First-principles data

crystal  symmetry  functional  unscreened Drude plasma energy [eV]  minimum unscreened ħω_p over polarizations [eV]  lowest plasmon frequency [eV]  solar absorptance of an opaque sample [%]  visible transmittance T_vis at a film thickness of 10 nm [%]  energy width ΔE of the hyperbolic window [eV]
hexagonal zirconium indium antimonide Zr10In3Sb3  P-62m, #189  r2SCAN  2.29  1.90  16.08  47  23  0.00